Relaxed structures from a DFT study of the etch step (*C)3Si• + CH2F2(g) → (*C)3SiF + CH2F(g) (the dangling bond taking F from CH2F2) on 4H-SiC(0001), with one H on each top Si atom

They can include metastable forms, forms that only their symmetry keeps from distorting, and reference structures, such as a clean host or a free molecule. Many lattices were held, and may come from another functional. Learned potentials proposed many of the starting structures, and made any amorphous part.

A slab (49 C, 2 F, 25 H and 48 Si atoms, net moment 1 μB), relaxed in r2SCAN+rVV10 with the first 36 atoms held:
124
Lattice="10.6518 0 0 -5.3259 9.2248 0 0 0 27.5" pbc="T T F"
H 0 0 6
H 5.326 0 6
H 2.663 1.537 6
H 7.989 1.537 6
H 0 3.075 6
H 5.326 3.075 6
H -2.663 4.612 6
H 2.663 4.612 6
H 0 6.15 6
H 5.326 6.15 6
H -2.663 7.687 6
H 2.663 7.687 6
C 0 0 7.098
C 5.326 0 7.098
C 2.663 1.537 7.098
C 7.989 1.537 7.098
C 0 3.075 7.098
C 5.326 3.075 7.098
C -2.663 4.612 7.098
C 2.663 4.612 7.098
C 0 6.15 7.098
C 5.326 6.15 7.098
C -2.663 7.687 7.098
C 2.663 7.687 7.098
Si 3.551 0 7.729
Si 8.877 0 7.729
Si 0.888 1.537 7.729
Si 6.214 1.537 7.729
Si -1.775 3.075 7.729
Si 3.551 3.075 7.729
Si 0.888 4.612 7.729
Si 6.213 4.612 7.729
Si -1.775 6.15 7.729
Si 3.551 6.15 7.729
Si -4.438 7.687 7.729
Si 0.888 7.687 7.729
C 3.552 0 9.615
C 8.878 -0.001 9.615
C 0.889 1.537 9.614
C 6.215 1.537 9.615
C -1.774 3.075 9.615
C 3.551 3.074 9.615
C 0.888 4.612 9.615
C 6.215 4.612 9.615
C -1.774 6.149 9.615
C 3.551 6.149 9.615
C -4.437 7.687 9.616
C 0.889 7.687 9.614
Si 0.001 0 10.244
Si 5.327 -0.001 10.244
Si 2.664 1.537 10.243
Si 7.991 1.537 10.244
Si 0.001 3.074 10.243
Si 5.327 3.075 10.243
Si -2.662 4.612 10.245
Si 2.664 4.612 10.244
Si 5.327 6.148 10.244
Si 0.001 6.15 10.243
Si -2.661 7.686 10.244
Si 2.664 7.687 10.243
C 5.328 0 12.127
C 2.665 1.536 12.125
C 7.992 1.537 12.125
C 0.001 3.072 12.124
C 5.327 3.076 12.125
C -2.661 4.612 12.128
C 2.664 4.612 12.126
C 5.327 6.148 12.125
C 0.001 6.151 12.125
C -2.66 7.687 12.127
C 2.665 7.687 12.125
C -5.323 9.223 12.126
Si 7.104 0 12.761
Si -0.885 1.536 12.761
Si 4.44 1.537 12.76
Si 1.776 3.074 12.76
Si 7.103 3.073 12.759
Si -0.884 4.611 12.758
Si 4.44 4.612 12.759
Si -3.549 6.15 12.76
Si 1.776 6.15 12.76
Si -0.886 7.687 12.762
Si 4.44 7.686 12.76
Si -3.548 9.223 12.762
C 4.439 7.688 14.649
C 1.778 -0.001 14.653
C -0.886 1.537 14.653
C 4.44 1.536 14.65
C 1.779 3.074 14.652
C 7.099 3.067 14.656
C -0.876 4.611 14.651
C 4.441 4.611 14.651
C 1.779 6.149 14.652
C -3.553 6.156 14.658
C -0.886 7.685 14.654
C 1.778 9.223 14.652
Si 2.666 1.536 15.269
Si 7.991 1.534 15.275
Si 0.005 3.072 15.273
Si 5.325 3.073 15.271
Si -2.659 4.611 15.258
Si 2.667 4.611 15.266
Si 0.005 6.15 15.273
Si 5.324 6.151 15.271
Si -2.66 7.689 15.278
Si 2.666 7.687 15.269
Si -5.324 9.223 15.27
Si 0.002 9.224 15.268
H 5.329 0.002 16.758
H 2.67 1.541 16.76
H 7.991 1.532 16.766
H 0.009 3.07 16.762
H 5.315 3.066 16.761
H 2.669 4.611 16.759
H 0.004 6.148 16.763
H 5.306 6.163 16.758
H -2.657 7.693 16.767
H 2.666 7.687 16.76
H 5.325 9.222 16.76
H 4.612 4.795 18.839
F 6.614 4.787 18.758
C 5.475 5.122 19.427
F 5.436 6.478 19.545
H 5.517 4.684 20.428

A slab (49 C, 2 F, 25 H and 48 Si atoms, net moment 1 μB), relaxed in r2SCAN+rVV10 with the first 36 atoms held:
124
Lattice="10.6518 0 0 -5.3259 9.2248 0 0 0 27.5" pbc="T T F"
H 0 0 6
H 5.326 0 6
H 2.663 1.537 6
H 7.989 1.537 6
H 0 3.075 6
H 5.326 3.075 6
H -2.663 4.612 6
H 2.663 4.612 6
H 0 6.15 6
H 5.326 6.15 6
H -2.663 7.687 6
H 2.663 7.687 6
C 0 0 7.098
C 5.326 0 7.098
C 2.663 1.537 7.098
C 7.989 1.537 7.098
C 0 3.075 7.098
C 5.326 3.075 7.098
C -2.663 4.612 7.098
C 2.663 4.612 7.098
C 0 6.15 7.098
C 5.326 6.15 7.098
C -2.663 7.687 7.098
C 2.663 7.687 7.098
Si 3.551 0 7.729
Si 8.877 0 7.729
Si 0.888 1.537 7.729
Si 6.214 1.537 7.729
Si -1.775 3.075 7.729
Si 3.551 3.075 7.729
Si 0.888 4.612 7.729
Si 6.213 4.612 7.729
Si -1.775 6.15 7.729
Si 3.551 6.15 7.729
Si -4.438 7.687 7.729
Si 0.888 7.687 7.729
C 3.551 0 9.614
C 8.877 0 9.614
C 0.888 1.537 9.614
C 6.214 1.537 9.615
C -1.775 3.075 9.615
C 3.551 3.074 9.614
C 0.888 4.612 9.615
C 6.214 4.612 9.615
C -1.775 6.149 9.615
C 3.551 6.15 9.614
C -4.438 7.687 9.615
C 0.888 7.687 9.614
Si 0.001 0 10.243
Si 5.326 0 10.244
Si 2.664 1.537 10.243
Si 7.99 1.537 10.243
Si 0.001 3.074 10.243
Si 5.326 3.074 10.243
Si -2.662 4.612 10.244
Si 2.663 4.612 10.243
Si 0.001 6.15 10.243
Si 5.326 6.149 10.243
Si -2.662 7.687 10.243
Si 2.663 7.687 10.243
C 0.001 0 12.124
C 5.327 -0.001 12.125
C 2.664 1.537 12.125
C 7.99 1.537 12.125
C 0.001 3.074 12.125
C 5.327 3.074 12.125
C -2.662 4.611 12.128
C 2.664 4.612 12.124
C 0.001 6.149 12.125
C 5.327 6.149 12.124
C -2.662 7.687 12.125
C 2.664 7.687 12.124
Si 1.776 -0.001 12.76
Si -0.886 1.536 12.761
Si 4.439 1.537 12.761
Si 1.776 3.074 12.76
Si 7.101 3.072 12.759
Si -0.884 4.612 12.759
Si 4.439 4.611 12.759
Si 1.776 6.149 12.759
Si -3.55 6.151 12.759
Si -0.886 7.687 12.761
Si 4.439 7.687 12.758
Si 1.776 9.224 12.76
C 1.776 3.074 14.65
C 4.438 4.611 14.647
C 1.777 6.149 14.649
C 4.44 7.687 14.647
C 1.777 9.224 14.65
C -0.886 1.536 14.651
C 4.44 1.537 14.651
C 7.104 3.077 14.655
C -0.889 4.612 14.656
C -3.548 6.146 14.655
C -0.886 7.687 14.651
C -3.549 9.223 14.65
Si -2.662 4.612 15.228
Si 5.328 -0.001 15.27
Si 2.664 1.536 15.269
Si 7.993 1.533 15.273
Si 0.003 3.071 15.273
Si 5.324 3.076 15.271
Si 2.664 4.612 15.267
Si 5.322 6.149 15.269
Si 0.003 6.153 15.273
Si -2.66 7.689 15.275
Si 2.666 7.686 15.267
Si -5.324 9.222 15.272
H 5.329 -0.001 16.759
H 2.663 1.538 16.759
H 7.992 1.523 16.761
H 0.012 3.065 16.761
H 5.317 3.076 16.76
F -2.663 4.61 16.838
H 2.666 4.614 16.758
H 5.303 6.149 16.754
H 0.011 6.158 16.76
H -2.66 7.697 16.762
H 2.668 7.685 16.757
H -5.324 9.22 16.761
H 6.717 5.271 18.868
F 6.224 7.254 19.027
C 6.082 5.97 19.396
H 5.137 5.738 19.871

A slab (49 C, 2 F, 25 H and 48 Si atoms, net moment 1 μB), relaxed in r2SCAN+rVV10 with the first 36 atoms held:
124
Lattice="10.6518 0 0 -5.3259 9.2248 0 0 0 27.5" pbc="T T F"
H 0 0 6
H 5.326 0 6
H 2.663 1.537 6
H 7.989 1.537 6
H 0 3.075 6
H 5.326 3.075 6
H -2.663 4.612 6
H 2.663 4.612 6
H 0 6.15 6
H 5.326 6.15 6
H -2.663 7.687 6
H 2.663 7.687 6
C 0 0 7.098
C 5.326 0 7.098
C 2.663 1.537 7.098
C 7.989 1.537 7.098
C 0 3.075 7.098
C 5.326 3.075 7.098
C -2.663 4.612 7.098
C 2.663 4.612 7.098
C 0 6.15 7.098
C 5.326 6.15 7.098
C -2.663 7.687 7.098
C 2.663 7.687 7.098
Si 3.551 0 7.729
Si 8.877 0 7.729
Si 0.888 1.537 7.729
Si 6.214 1.537 7.729
Si -1.775 3.075 7.729
Si 3.551 3.075 7.729
Si 0.888 4.612 7.729
Si 6.213 4.612 7.729
Si -1.775 6.15 7.729
Si 3.551 6.15 7.729
Si -4.438 7.687 7.729
Si 0.888 7.687 7.729
C 3.551 0 9.615
C 8.877 -0.001 9.615
C 0.888 1.537 9.615
C 6.214 1.538 9.616
C -1.775 3.075 9.615
C 3.55 3.075 9.615
C 0.887 4.612 9.616
C 6.214 4.612 9.615
C -1.775 6.149 9.615
C 3.55 6.15 9.615
C -4.438 7.687 9.616
C 0.888 7.687 9.615
Si 0 -0.001 10.245
Si 5.326 0 10.245
Si 2.663 1.537 10.243
Si 7.99 1.537 10.243
Si -0.001 3.074 10.244
Si 5.325 3.075 10.243
Si -2.663 4.612 10.244
Si 2.662 4.612 10.245
Si 5.325 6.149 10.243
Si 0 6.15 10.244
Si -2.662 7.687 10.243
Si 2.663 7.687 10.243
C 5.327 0.001 12.128
C 2.663 1.537 12.126
C 7.991 1.537 12.125
C -0.001 3.073 12.126
C 5.325 3.076 12.125
C -2.663 4.612 12.126
C 2.662 4.612 12.128
C 5.325 6.148 12.126
C -0.001 6.151 12.126
C -2.661 7.687 12.125
C 2.663 7.687 12.126
C -5.325 9.223 12.128
Si 7.102 0 12.762
Si -0.887 1.536 12.763
Si 4.438 1.538 12.762
Si 1.774 3.074 12.762
Si 7.101 3.073 12.757
Si -0.887 4.612 12.759
Si 4.437 4.612 12.762
Si 1.774 6.15 12.762
Si -3.551 6.151 12.758
Si -0.887 7.688 12.762
Si 4.438 7.686 12.762
Si -3.55 9.224 12.762
C 7.097 3.067 14.649
C 1.776 0 14.653
C -0.888 1.538 14.655
C 4.437 1.538 14.654
C 1.775 3.075 14.653
C -0.881 4.612 14.653
C 4.439 4.612 14.654
C 1.775 6.15 14.653
C -3.554 6.156 14.652
C -0.888 7.686 14.655
C 4.438 7.686 14.654
C 1.776 9.223 14.654
Si 0 -0.001 15.27
Si 5.326 0 15.27
Si 2.662 1.538 15.27
Si 7.989 1.535 15.274
Si 0.001 3.074 15.276
Si 5.325 3.074 15.272
Si 2.662 4.612 15.27
Si 7.988 4.611 15.254
Si 5.325 6.149 15.271
Si 0 6.15 15.277
Si -2.662 7.688 15.273
Si 2.663 7.686 15.271
H 5.328 0.002 16.76
H 2.662 1.541 16.76
H 7.987 1.537 16.763
H 0.002 3.074 16.765
H 5.329 3.076 16.763
H 2.664 4.612 16.76
H 5.328 6.15 16.763
H 0.002 6.152 16.766
H -2.665 7.689 16.764
H 2.664 7.685 16.762
H -5.325 9.223 16.761
F -2.284 5.196 18.805
H 6.53 4.979 19.572
C 7.46 5.52 19.77
H -3.31 6.607 19.789
F -2.697 5.113 20.97

A slab (49 C, 2 F, 25 H and 48 Si atoms, net moment 1 μB), relaxed in r2SCAN+rVV10 with the first 36 atoms held:
124
Lattice="10.6518 0 0 -5.3259 9.2248 0 0 0 27.5" pbc="T T F"
H 0 0 6
H 5.326 0 6
H 2.663 1.537 6
H 7.989 1.537 6
H 0 3.075 6
H 5.326 3.075 6
H -2.663 4.612 6
H 2.663 4.612 6
H 0 6.15 6
H 5.326 6.15 6
H -2.663 7.687 6
H 2.663 7.687 6
C 0 0 7.098
C 5.326 0 7.098
C 2.663 1.537 7.098
C 7.989 1.537 7.098
C 0 3.075 7.098
C 5.326 3.075 7.098
C -2.663 4.612 7.098
C 2.663 4.612 7.098
C 0 6.15 7.098
C 5.326 6.15 7.098
C -2.663 7.687 7.098
C 2.663 7.687 7.098
Si 3.551 0 7.729
Si 8.877 0 7.729
Si 0.888 1.537 7.729
Si 6.214 1.537 7.729
Si -1.775 3.075 7.729
Si 3.551 3.075 7.729
Si 0.888 4.612 7.729
Si 6.213 4.612 7.729
Si -1.775 6.15 7.729
Si 3.551 6.15 7.729
Si -4.438 7.687 7.729
Si 0.888 7.687 7.729
C 3.552 0 9.615
C 0.889 1.536 9.615
C 6.214 1.537 9.616
C -1.775 3.075 9.615
C 3.551 3.074 9.615
C 0.889 4.612 9.616
C 6.215 4.612 9.615
C -1.775 6.149 9.614
C 3.551 6.149 9.615
C -4.437 7.687 9.616
C 0.889 7.687 9.615
C 3.551 9.224 9.615
Si 0 0 10.245
Si 5.327 -0.001 10.245
Si 2.664 1.537 10.244
Si 7.99 1.537 10.243
Si 0.001 3.073 10.243
Si 5.326 3.075 10.244
Si -2.662 4.612 10.244
Si 2.664 4.612 10.245
Si 5.327 6.148 10.244
Si 0 6.15 10.243
Si -2.661 7.686 10.243
Si 2.664 7.687 10.243
C 5.327 0 12.128
C 2.665 1.536 12.126
C 7.992 1.536 12.125
C 0.001 3.071 12.125
C 5.326 3.075 12.126
C -2.662 4.611 12.128
C 2.664 4.611 12.128
C 5.326 6.147 12.126
C 0.001 6.15 12.125
C -2.66 7.686 12.125
C 2.665 7.686 12.127
C -5.324 9.223 12.127
Si 7.103 -0.001 12.762
Si -0.886 1.535 12.761
Si 4.44 1.538 12.763
Si 1.776 3.073 12.762
Si 7.102 3.072 12.759
Si -0.884 4.611 12.757
Si 4.44 4.611 12.763
Si -3.55 6.149 12.759
Si 1.776 6.149 12.761
Si -0.887 7.686 12.76
Si 4.441 7.685 12.762
Si -3.549 9.223 12.761
C -0.886 1.535 14.654
C 4.439 1.535 14.655
C 1.778 3.071 14.654
C 7.099 3.065 14.654
C -0.878 4.61 14.651
C 4.441 4.61 14.655
C 1.778 6.148 14.654
C -3.552 6.155 14.656
C -0.886 7.685 14.651
C 4.44 7.685 14.653
C -3.548 9.223 14.651
C 1.777 9.221 14.653
Si -2.661 4.61 15.247
Si 2.664 1.534 15.272
Si 7.991 1.532 15.274
Si 0.004 3.071 15.271
Si 5.325 3.072 15.277
Si 2.665 4.61 15.27
Si 5.325 6.149 15.279
Si 0.003 6.15 15.269
Si -2.659 7.69 15.275
Si 2.666 7.685 15.271
Si -5.323 9.222 15.272
Si 0.001 9.222 15.27
H 2.661 1.53 16.762
H 7.99 1.529 16.764
H 0.003 3.075 16.763
H 5.328 3.073 16.766
H 2.666 4.609 16.76
H 0 6.149 16.761
H 5.322 6.153 16.768
H -2.654 7.699 16.762
H 2.665 7.685 16.762
H -5.322 9.223 16.761
H -0.001 9.216 16.759
H -1.861 4.924 18.34
F -3.113 6.329 19.02
C -2.208 5.346 19.29
H -1.408 5.765 19.908
F 7.807 4.371 19.994

A slab (49 C, 2 F, 25 H and 48 Si atoms, net moment 1 μB), relaxed in r2SCAN+rVV10 with the first 36 atoms held:
124
Lattice="10.6518 0 0 -5.3259 9.2248 0 0 0 27.5" pbc="T T F"
H 0 0 6
H 5.326 0 6
H 2.663 1.537 6
H 7.989 1.537 6
H 0 3.075 6
H 5.326 3.075 6
H -2.663 4.612 6
H 2.663 4.612 6
H 0 6.15 6
H 5.326 6.15 6
H -2.663 7.687 6
H 2.663 7.687 6
C 0 0 7.098
C 5.326 0 7.098
C 2.663 1.537 7.098
C 7.989 1.537 7.098
C 0 3.075 7.098
C 5.326 3.075 7.098
C -2.663 4.612 7.098
C 2.663 4.612 7.098
C 0 6.15 7.098
C 5.326 6.15 7.098
C -2.663 7.687 7.098
C 2.663 7.687 7.098
Si 3.551 0 7.729
Si 8.877 0 7.729
Si 0.888 1.537 7.729
Si 6.214 1.537 7.729
Si -1.775 3.075 7.729
Si 3.551 3.075 7.729
Si 0.888 4.612 7.729
Si 6.213 4.612 7.729
Si -1.775 6.15 7.729
Si 3.551 6.15 7.729
Si -4.438 7.687 7.729
Si 0.888 7.687 7.729
C 3.551 0.001 9.615
C 8.877 0 9.615
C 0.888 1.537 9.615
C 6.214 1.538 9.616
C -1.775 3.075 9.615
C 3.55 3.075 9.615
C 0.888 4.613 9.616
C 6.214 4.613 9.615
C -1.775 6.15 9.615
C 3.55 6.15 9.615
C -4.438 7.687 9.616
C 0.888 7.688 9.615
Si 0 0 10.245
Si 5.326 0 10.244
Si 2.663 1.538 10.244
Si 7.99 1.538 10.243
Si 0 3.074 10.243
Si 5.326 3.076 10.243
Si -2.663 4.612 10.243
Si 2.663 4.612 10.244
Si 5.326 6.149 10.243
Si 0 6.151 10.243
Si -2.662 7.687 10.243
Si 2.663 7.688 10.243
C 0.001 -0.001 12.128
C 5.327 0.001 12.127
C 2.664 1.538 12.127
C 7.991 1.538 12.125
C 0 3.073 12.125
C 5.325 3.077 12.126
C -2.663 4.613 12.126
C 2.662 4.612 12.127
C 5.325 6.149 12.126
C 0 6.152 12.125
C -2.661 7.688 12.125
C 2.664 7.688 12.126
Si 1.776 0 12.761
Si 7.102 0.001 12.762
Si -0.887 1.537 12.761
Si 4.439 1.539 12.762
Si 1.775 3.075 12.761
Si 7.101 3.074 12.758
Si -0.886 4.612 12.757
Si 4.438 4.613 12.762
Si -3.551 6.151 12.758
Si 1.775 6.15 12.76
Si -0.887 7.688 12.759
Si 4.439 7.687 12.762
C 1.776 0.001 14.653
C 7.102 0 14.654
C -0.887 1.538 14.654
C 4.438 1.537 14.654
C 1.776 3.075 14.653
C 7.098 3.069 14.653
C -0.879 4.613 14.651
C 4.439 4.613 14.655
C -3.554 6.157 14.652
C 1.777 6.151 14.651
C -0.888 7.688 14.652
C 4.438 7.688 14.654
Si 0.001 0 15.27
Si 5.327 0 15.269
Si 2.664 1.537 15.27
Si 7.99 1.537 15.275
Si 0.002 3.074 15.273
Si 5.325 3.075 15.275
Si -2.663 4.613 15.255
Si 2.663 4.613 15.269
Si 0.003 6.152 15.264
Si 5.325 6.151 15.275
Si -2.663 7.689 15.272
Si 2.664 7.688 15.27
H 0.002 0 16.76
H 2.666 1.535 16.76
H 7.991 1.535 16.765
H 0.004 3.076 16.763
H 5.321 3.073 16.765
H 2.657 4.616 16.76
H 0.011 6.156 16.753
H 5.325 6.151 16.765
H -2.662 7.69 16.763
H 2.661 7.685 16.76
H 0 9.221 16.76
F -2.053 4.967 18.744
H -0.073 5.01 19.043
H -0.957 6.613 19.065
C -0.975 5.554 19.34
F -1.127 5.452 20.687
